At the r²SCAN level, filled skutterudite NpFe4P12 shows a mean Bader basin volume V_Bader of Np of 17.8 Å^3, a mean Bader basin volume V_Bader of Fe of 9.8 Å^3 and a mean Bader basin volume V_Bader of P of 14.6 Å^3.
At the r²SCAN level, TaNiIrAl (F-43m) shows a DOS(EF) (with SOC) of 0.62 per eV per atom and a SOC-corrected cohesive energy of 6.14 eV per atom.
According to r²SCAN, ZnMn2S4 (Fd-3m) has an elastic constant C11 of 87.1 GPa, an elastic constant C12 of 81.3 GPa and an elastic constant C44 of 44.5 GPa.
At the r²SCAN level, MgPdCuAu (F-43m) shows a DOS(EF) (with SOC) of 0.34 per eV per atom.
According to r²SCAN+rVV10 shifted to the HSE06 gap, HgInZrI6 (P312) has a calculated absorption onset energy minus bandgap of 0.09 eV, an energy at which direct absorption first reaches 10 per micrometre of 1.12 eV, a direct-transition absorption coefficient α(589 nm) of 5.3 per μm and an ideal PCE at 0.5 μm absorber thickness (direct transitions only) of 9.4 %.
According to HSE06, BaCaCoN2 (C2/m) has a calculated electronic band gap of 1.6 eV.
At the r²SCAN level, MnRh4Al3 (Pmmm) shows a real part of the dielectric constant at a wavelength of 633 nm of 2.7 and an optical dielectric constant (imaginary part, 633 nm) of 19.
At the r²SCAN level, Sc3Au11 (Immm) shows a volume-normalised absorption cross-section of a small spherical particle in water over 400–700 nm of 20 μm²/μm³ and a volume-normalised absorption cross-section of a small spherical particle in water over 700–1350 nm of 5.2 μm²/μm³.
At the r²SCAN level, LaCuNb2O7Cl (P4/mmm) shows a formation energy of -2.7 eV per atom.
At the r²SCAN level, Cu8Ge2Si (Immm) shows a ρλ product along the least favorable axis of 15.6 ×10⁻¹⁶ Ω m².
According to r²SCAN, ScZr3O (Pm-3m) has a formation energy of -1.2 eV per atom.
At the r²SCAN level, 99Ru Mössbauer spectroscopy of Mn3RuPt12 (P4/mmm) shows a δIS (Ru, rel. to Ru metal) of -0.43 mm/s, a signed quadrupole coupling constant (QCC) of Ru of 0.11 mm/s, an electric field gradient Vzz at Ru of 1.44 ×10²¹ V/m² and an asymmetry parameter of the electric field gradient at Ru of 0.00.
At the r²SCAN level, HgZn2NpO6 (P-1) shows a magnetic moment of 0.0 μB per atom.
At the r²SCAN level, Zr5Ge2Te2 (Cmce) shows a R(450 nm) of 42 %, a R(550 nm) of 45 %, a R(633 nm) of 50 % and a R(650 nm) of 50 %.
According to r²SCAN+rVV10, Fr2RbAmCl6 (Fm-3m) has a number of electrons in occupied 4p states per Rb atom of 6.0, a DOS-weighted average of E − E_VBM over occupied Rb 4p states of -9.69 eV, a number of electrons in occupied 6d states per Am atom of 1.9, a number of electrons in occupied 5f states per Am atom of 6.3, a DOS-weighted average of E − E_VBM over occupied Am 5f states of -0.63 eV and a number of electrons in occupied 3p states per Cl atom of 5.6.
According to HSE06, VS (P-6m2) has a magnitude of the largest V magnetic moment within atomic spheres of 1.91 Bohr magnetons.